SevenNet-0 (machine-learned potential) predicts that intermetallic PdCuZn₂ [Fm3̄m] has a formation energy from the elements of -0.32 eV atom⁻¹.
HSE06 hybrid DFT predicts that Hf₂Zr₃TiN₆ (hafnium zirconium titanium nitride) [P6̄2m] has a formation energy from the elements of -1.75 eV atom⁻¹.